According to r2SCAN meta-GGA, a slab model of the (110) surface of Fe4Ge (ca. 9 Å thick) has a workfunction of 4.2 eV.
According to DFT-LDA, a (001)-oriented surface of tetragonal BaYBi (space group #139) (slab thickness = 9.1 Å) has a workfunction of 2.1 eV.
At the HLE17 level, a (11-20)-oriented surface of hexagonal PtPd (space group #187) (slab thickness = 6.8 Å) shows a workfunction of 5.7 eV.
At the HSE06 hybrid DFT level, the (010) surface of Y2ZnSn (space group P21/m) (6.3 Å film) shows a workfunction of 3.5 eV.
At the HSE06 hybrid DFT level, a (10-10)-oriented surface of rhombohedral ScRh4Ga3 (space group #166) (slab thickness = 3.7 Å) shows a workfunction of 4.3 eV.
According to DFT (PBEsol), a (010)-oriented surface of orthorhombic Sc2Pd2Ge3 (space group #63) (slab thickness = 8.8 Å) has a workfunction of 4.5 eV.
According to r2SCAN meta-GGA, a (100)-oriented surface of tetragonal AgCuAl (space group #107) (slab thickness = 7.8 Å) has a workfunction of 4.1 eV.
According to HSE06 hybrid DFT, the (100) surface of ZrRu2Si2 (space group I4/mmm) (4.1 Å film) has a workfunction of 4.8 eV.
At the HISS+SOC level, the (10-10) surface of Sc3Pd2Zn3 (space group P-62m) (6.0 Å film) shows a workfunction of 3.4 eV.
According to BEEF-vdW, a (110)-oriented surface of cubic TiAuZn2 (space group #216) (slab thickness = 11.0 Å) has a workfunction of 4.6 eV.
According to DFT (PBEsol), P_Te in a sheet of ScTeI (site fraction 1/12) has a workfunction of 5.5 eV.
At the r2SCAN meta-GGA level, a (001)-oriented surface of tetragonal TiGa (space group #141) (slab thickness = 4.8 Å) shows a workfunction of 4.0 eV.
According to DFT (PBEsol), a (100)-oriented surface of tetragonal ordered Ba0.5Sr0.5RuO3 (space group #121) (slab thickness = 8.3 Å) (remark: doubtful) has a workfunction of 4.4 eV.
At the DFT-LDA level, the (110) surface of Sc2Zr2Ag (space group I4/mmm) (9.0 Å film) shows a workfunction of 3.7 eV.
At the r2SCAN meta-GGA level, a (010)-oriented surface of orthorhombic TiMoAl2 (space group #44) (slab thickness = 12.6 Å) shows a workfunction of 4.3 eV.
At the r2SCAN+SOC level, the (11-20) surface of ScTiSnN (space group P63mc) (7.9 Å film) shows a workfunction of 3.4 eV.